Simulation summary

DFT (r2SCAN) run on tetragonal BiIn₄Au₃Ba₂ in P4̄m2, tetragonal finished: states at the Fermi level per eV per atom of its element (Ba 5d) = 0.48, states at the Fermi level per eV per atom of its element (Au 5d) = 0.075, states at the Fermi level per eV per atom of its element (In 5s) = 0.040, states at the Fermi level per eV per atom of its element (In 5p) = 0.43, states at the Fermi level per eV per atom of its element (Bi 6s) = 0.020, states at the Fermi level per eV per atom of its element (Bi 6p) = 0.32
DFT (r2SCAN) run on orthorhombic PdMnNiS₄ in Imma, orthorhombic finished: states at the Fermi level per eV per atom of its element (Ni 3d) = 0.43, states at the Fermi level per eV per atom of its element (Mn 3d) = 0.37, states at the Fermi level per eV per atom of its element (Pd 4d) = 0.49, states at the Fermi level per eV per atom of its element (S 3p) = 0.32
r²SCAN+rVV10 run on Ba5InI4 in I4/m finished: states at the Fermi level per eV per atom of its element (Ba 5d) = 0.50, states at the Fermi level per eV per atom of its element (In 5s) = 0.002, states at the Fermi level per eV per atom of its element (In 5p) = 0.38, states at the Fermi level per eV per atom of its element (I 5p) = 0.028
DFT (r2SCAN) run on orthorhombic In₅AgTi₆ in Cmmm, orthorhombic finished: states at the Fermi level per eV per atom of its element (Ti 3d) = 0.44, states at the Fermi level per eV per atom of its element (Ag 4d) = 0.042, states at the Fermi level per eV per atom of its element (In 5s) = 0.005, states at the Fermi level per eV per atom of its element (In 5p) = 0.079